Calculated properties

[r²SCAN] VAu (C2/m): V 3d projected DOS at the Fermi level (states/eV per V atom) = 0.82, Au 5d projected DOS at the Fermi level (states/eV per Au atom) = 0.091
[r²SCAN shifted to the HSE06 gap] LaSrNaH6 (P3): real part of the refractive index at 589 nm with the electric field perpendicular to c = 2.01, refractive index at 589 nm for light polarized along c = 2.02